Calculated properties

compound  system  method  remark  result
cubic BN (F-43m) containing 1.3×10²¹ cm⁻³ substitutional S on N sites (1.56% site fraction)  periodically doped with neutral impurities, r2SCAN cell parameters from before doping, excluding SOC  DFT (r2SCAN)  the same calculation in HSE06 missed its lab check  calculated change in Eg on adding as many electrons to the undoped host in jellium -0.011 eV; optical effective mass for the same electron doping modelled by a uniform neutralising background instead of dopants 0.417 mₑ; bare free-carrier plasmon energy of the impurity-free host with the same number of added electrons in jellium 2.10 eV
MgZnO₂ (Pmc2₁) with 3.12% Ce on the Zn site, 6.6×10²⁰ Ce atoms/cm³  ordered alloy supercell, periodic charge-neutral doping, pristine r2SCAN lattice constants, SOC not included  LAK on r²SCAN geometries  the same calculation in HSE06 missed its lab check  calculated change in Eg on adding as many electrons to the undoped host in jellium -0.004 eV; optical band gap widening (undoped host, same electron concentration, jellium background) 0.742 eV; optical effective mass for the same electron doping modelled by a uniform neutralising background instead of dopants 0.440 mₑ; bare free-carrier plasmon energy of the impurity-free host with the same number of added electrons in jellium 1.44 eV